Simulation summary

crystal	case	method	result
gaseous TiCl3(OtBu)	name: (tert-butoxo)trichlorotitanium	ωB97M-V without VV10//ωB97X-D3(BJ)	dipole moment 4.41 D
free pair of neutral platinum and bismuth atoms	lowest state found, a positive value means Bi is the positive end of the dipole	scalar-relativistic r2SCAN	dipole moment (0.45 Å apart) -0.45 D; dipole moment (0.5 Å apart) 1.27 D; dipole moment (0.6 Å apart) 2.35 D; dipole moment (0.7 Å apart) 2.53 D; dipole moment (0.8 Å apart) 2.67 D; dipole moment (0.9 Å apart) 2.74 D
gaseous GeCl2(OMe2)	name: dichloro(dimethyl ether)germanium	ωB97M-V without VV10//ωB97X-D3(BJ)	dipole moment 4.87 D
an isolated pair of neutral B and Mg atoms	lowest electronic state found, positive if the Mg end is positive	scalar-relativistic r2SCAN	dipole moment (0.7 Å apart) 0.63 D; dipole moment (0.8 Å apart) 0.78 D; dipole moment (0.9 Å apart) 0.94 D; dipole moment (1 Å apart) 1.12 D; dipole moment (1.1 Å apart) 1.33 D; dipole moment (1.2 Å apart) 1.63 D
gaseous GeMe3(CH2tBu)	-	PBE0-D3(BJ)	dipole moment 0.10 D; HOMO energy -7.56 eV; computed HOMO-LUMO gap 7.27 eV; zero-point energy 681.9 kJ/mol; standard entropy at 298 K 494 J/(mol K); harmonic wavenumber of the strongest infrared band 839 cm-1
gaseous Fe(C6H5O)(C5H5) (C6H5O has SMILES [O-]C=C1C=CC=C1)	from the crystal with space group P212121, 4 formula units per primitive cell	rev-vdW-DF2	dipole moment 4.07 D; lowest harmonic wavenumber 38 cm-1; mean Fe-C bond length 2.036 Å
gaseous TiF4(CO)	name: carbonyltetrafluorotitanium	ωB97M-V without VV10//ωB97X-D3(BJ)	dipole moment 1.76 D
gaseous AlBr2	name: aluminium dibromide	ωB97M-V without VV10//ωB97X-D3(BJ)	dipole moment 1.57 D
gaseous B(CH2tBu)Cl2	name: dichloro(neopentyl)borane	ωB97M-V without VV10//ωB97X-D3(BJ)	dipole moment 1.59 D
gaseous SiF4(PH3)	-	PBE0-D3(BJ)	dipole moment 1.25 D; HOMO energy -8.09 eV; computed HOMO-LUMO gap 7.62 eV; zero-point energy 98.1 kJ/mol; standard entropy at 298 K 402 J/(mol K); harmonic wavenumber of the strongest infrared band 1026 cm-1
gaseous Mo(OH)Cl5	-	ωB97X-D3(BJ)	dipole moment 1.79 D
gaseous Mo(BCl2O)Cl5	-	ωB97X-D3(BJ)	dipole moment 0.95 D